DFT results

r²SCAN+rVV10 predicts that a wurtzite Al₀.₆₇Sc₀.₃₃N(0001) thin-film capacitor with its top and bottom Ir(111) electrodes shorted together (8 cation planes thick, ordered alloy with zigzag chains of the rarer cation, fcc Ir strained to fit the film, abrupt single-domain model, polarized from bottom to top, with one N vacancy in the outermost layer at the bottom interface, one per 55 Å², neutral cell) (remark: not checked against measurements) has an energy of vacancy formation (uncorrected, N₂ reservoir at 0 K) of 1.76 eV, a number of electrons donated by the defect to the bottom electrode's own atoms (Bader analysis) of 1.51 and a Bader electron transfer from the defect to the top electrode atoms of -0.01.